First-principles data

| formula | symmetry | case | method | remark | distance between the Co-Co neighbours that the load stretches most (at 17.5% shear strain) [Å] | distance between the Co-Co neighbours that the load stretches most (at 21% shear strain) [Å] | distance between the Co-Co neighbours that the load stretches most (at 24.5% shear strain) [Å] | distance between the Co-Co neighbours that the load stretches most (at 26.2% shear strain) [Å] | distance between the Co-Co neighbours that the load stretches most (at 28% shear strain) [Å] |
|---|---|---|---|---|---|---|---|---|---|
| AlCo | Pm3̄m, No. 221 | sheared along [111̄] on (123), cell otherwise free to relax | DFT (r2SCAN) | run without spin, though a magnetic state lies lower at the highest stress | 3.085 | 3.155 | 3.230 | 3.270 | 3.312 |